Computed values

With MS1, we obtain for a (101)-oriented K2SCl4Br2 surface (I4/m) (22.7 Å slab) (remark: doubtful: it includes the strain energy of another functional's geometry) a surface energy of 0.07 J m⁻².
With DFT-LDA, we obtain for V substituting for Al in chalcopyrite AgAlS2 (I-42d) (1 in 8) a total magnetization of the cell of 2 Bohr magnetons and a max. atomic spin moment ms of 1.903 Bohr magnetons.
When HgTe (F-43m) is measured, the shear modulus is 14.6 GPa (290 K, Hill average from single-crystal stiffnesses) and the Young's modulus is 39.4 GPa (290 K, Hill average from single-crystal stiffnesses). With r2SCAN meta-GGA, we obtain for wurtzite HgTe a GH of 13.28 GPa, a Young's modulus E in the Hill approximation of 35.81 GPa, an elastic tensor component C11 of 58.09 GPa, an elastic tensor component C12 of 33.51 GPa, an elastic tensor component C13 of 25.19 GPa and an elastic tensor component C33 of 70.76 GPa.
With r2SCAN meta-GGA, we obtain for a neutral native Sr interstitial (Sr_{i}) in Sr2Zn4InAl3 (P-4m2) (30-atom cell, μi = μi(pure element)) (remark: doubtful) a formation enthalpy of 3.30 eV.
Calculations on a (010)-oriented Mg2Ir2Al surface (Immm) (8.3 Å slab) with DFT (PBEsol) yield a N(E) within ~0.2 eV of EF of 0.903 states/eV per atom.
With r2SCAN+rVV10, we obtain for a B substitutional on N (B_{N}) in Ti4InBiN2 (P-6m2) (sublattice concentration 1/8) an energy of substitution of 2.18 eV.
With PET-MAD-S 1.6 (machine-learned potential), we obtain for Y2Ag2Mg2Ga (Cm) a bulk elastic modulus of 61 GPa.
With optPBE-vdW, we obtain for a neutral Zn-on-Cu antisite defect (Zn_{Cu}) (13-fold site) in Cu7Zn2 (P-62m) (zinc-rich, 27 atoms/cell) (remark: doubtful: it includes the strain energy of another functional's geometry) a formation enthalpy of 0.06 eV.
With HSE06 hybrid DFT, we obtain for a neutral Zn interstitial in MgZn5SeTe5 (P3m1) (36-atom cell, from the pure elements) (remark: doubtful: it includes the strain energy of another functional's geometry) a formation enthalpy of 2.24 eV.
With DFT (PBEsol), we obtain for Cu5NiSn2 (Pmm2) an atomic volume of 13.5 Å³/atom.
Calculations on a neutral Pt vacancy in TiPtSi (Pnma) (24-atom cell, from the pure elements) with SevenNet-l3i5 (machine-learned potential) yield a formation enthalpy of 2.18 eV.
With r2SCAN meta-GGA, we obtain for neutral interstitial C (C_{i}) in ZrBi (P2_13) (zirconium-rich, 32 atoms/cell) a formation enthalpy of 1.25 eV.
With r2SCAN meta-GGA, we obtain for a Bi substitutional on S (Bi_{S}) (site 3 of 9) in a sheet of Hf3Zr2S9Te (sublattice concentration 1/18) (remark: doubtful) a work function Φ of 5.47 eV.
Calculations on a (110)-oriented ScZr2Fe surface (Pnma) (7.7 Å slab) with HSE06 hybrid DFT (remark: doubtful: it includes the strain energy of another functional's geometry) yield a surface energy of 1.74 J m⁻².
With HSE06 hybrid DFT, we obtain for a Zr substitutional on Sc (Zr_{Sc}) in LaScNi4 (F-43m) (sublattice concentration 1/4) a N(E) within ~0.4 eV of EF of 0.424 states/eV per atom.
With HSE06 hybrid DFT, we obtain for a neutral vacancy on the Ca sublattice (V_{Ca}) (6-fold site) in CaPdNi2 (R-3m) (36-atom cell, μi = μi(pure element)) (remark: doubtful: it includes the strain energy of another functional's geometry) a formation enthalpy of 3.31 eV.
With HSE06 hybrid DFT, we obtain for the (11-20) surface of Rh2Au3Zn4 (P-3m1) (8.6 Å film) a work function Φ of 4.68 eV.
With MS0, we obtain for Ba4Si5Ge3 (R3) (remark: doubtful: it includes the strain energy of another functional's geometry) an E_f of -0.36 eV per atom.
With mBEEF, we obtain for a film with its surfaces parallel to the (10-10) planes of Y2RhGa3 (~14 Å thick, indexed on the ordered crystal's axes, outermost Ga replaced by Pb) a work function Φ of 3.27 eV.
Calculations on a Cr substitutional on Se (Cr_{Se}) (site 1 of 3) in ZrSe3 (P2_1/m) (sublattice concentration 1/24) with DFT-LDA (remark: doubtful: the moment doesn't fit the electron count, so bands are partly filled on this k-mesh) yield a total magnetization of the cell of 4.499 Bohr magnetons and a max. atomic spin moment ms of 3.713 Bohr magnetons.
Calculations on a neutral W-on-Rh antisite defect (W_{Rh}) in W3RhB3 (Cmcm) (42-atom cell, μi = μi(pure element)) with DFT (PBEsol) yield a formation enthalpy of 1.22 eV.
With HSE06 hybrid DFT, we obtain for a (100)-oriented CsRbPdSe2 surface (Imm2) (11.5 Å slab) an EA of 2.14 eV.
With HSE12s, we obtain for a (110)-oriented VTc surface (Pm-3m) (4.2 Å slab) a calculated band gap of 0.00 eV.
With HSE06 hybrid DFT, we obtain for an As substitutional on N (As_{N}) (site 1 of 3) in Ga3AlN3P (Pm) (sublattice concentration 1/12) a calculated largest gap near EF of 0.659 eV and a calculated ε(lowest unoccupied) − ε(highest occupied) of 0.659 eV.
Calculations on P substituting for Se in NpOSe (P4/nmm) (1 in 8) with HSE06 hybrid DFT (remark: doubtful) yield a N(E) within ~0.4 eV of EF of 0.283 states/eV per atom and a spin polarisation of the electronic states near the Fermi level of 77.24 %.
Calculations on ScZrSi (P31m) with HSEsol yield a N(E) within ~0.4 eV of EF of 0.761 states/eV per atom.
With r2SCAN+rVV10, we obtain for a sheet of CoSeBr (C2/m) (3 layers) a mean nearest-neighbour distance of 2.370 Å, a geometric thickness (center to center of the outermost atoms) of 14.61 Å and an average layer-to-layer distance of 5.891 Å.
With HSE06 hybrid DFT, we obtain for SrPtAl3 (Fmm2) an elastic Debye temperature θD of 314.1 K.
With vdW-DF-cx, we obtain for MgCuO2 (Cmme) a N(E) within ~0.4 eV of EF of 0.274 states/eV per atom.
Calculations on a Ba substitutional on Sr (Ba_{Sr}) (12-fold site) in Sr9In3O2 (P-3m1) (sublattice concentration 1/18) with r2SCAN+SOC yield a N(E) within ~0.4 eV of EF of 0.759 states/eV per atom.
Calculations on As substituting for O (site 4 of 4) in Na2MgH4S2O8 (P-1) (1 in 16) with HSE06+D3(BJ) yield a calculated largest gap near EF of 2.204 eV, a calculated ε(lowest unoccupied) − ε(highest occupied) of 1.786 eV, a total magnetization of the cell of 1 Bohr magnetons and a max. atomic spin moment ms of 0.362 Bohr magnetons.
Calculations on SrYAuS3 (P2_1/m) with PET-OMAD-S (machine-learned potential) yield an atomic volume of 22.7 Å³/atom.